First-principles data

crystal	case	theory	remark	Ga 2p core-level shift (CLS) referenced to the ideal bulk crystal [eV]
alpha-GaN	Mo substituting for Ga (Mo(Ga)), charge +3, atom: Ga with 4 N at 1.91 to 2.08 Å, 3.3 Å from the defect	PBEsol ΔSCF on r²SCAN geometries	such values missed their lab check, which had only other elements	1.33